Computed values

* monoclinic NaCrO(PO₄) (No. 15): r2SCAN+U total magnetic moment per atom 0.2 μB/atom
* monoclinic Co₂SnAs (No. 14): r2SCAN total magnetic moment per atom 0.0 μB/atom
* tetragonal VWSb (No. 139): r2SCAN+rVV10 total magnetic moment per atom 0.0 μB/atom
* triclinic C₉H₁₃Cl₂CoNS₂ (No. 2): r2SCAN+rVV10 total magnetic moment per atom 0.0 μB/atom